Simulation summary

| crystal | symmetry | system | theory | remark | formation enthalpy [eV] |
|---|---|---|---|---|---|
| CsPO3 | Pnma | neutral Cs vacancy, 40-atom cell, from the pure elements | r2SCAN+D3(BJ) | doubtful: the cell isn't fully relaxed | 6.2 |
| Cu<sub>8</sub>Ni<sub>4</sub>Y | C2/m | neutral Ni-on-Cu antisite (14-fold site), 26-site supercell, all Δμ = 0 relative to the elemental phases | DFT (r2SCAN) | - | 0.0 |